First-principles data

macedonite (PTO), As-for-Ti substitution, Δμi = 0 for all elements, relative to the elemental phases by r2SCAN with HSE06 band edges (remark: not checked against measurements) => ΔHf (EF = E_VBM + Eg/2) 6.77 eV, energetically most favorable charge state, Fermi level halfway between VBM and CBM 1 e
ordered Ga₀.₁₂₅Al₀.₈₇₅N (Cm, #8), C-for-Ga substitution, chemically ordered alloy, elemental reservoirs (Δμi = 0 for all species) by r2SCAN with HSE06 band edges (remark: not checked against measurements) => ΔHf (EF = E_VBM + Eg/2) 5.01 eV, energetically most favorable charge state, Fermi level halfway between VBM and CBM 1 e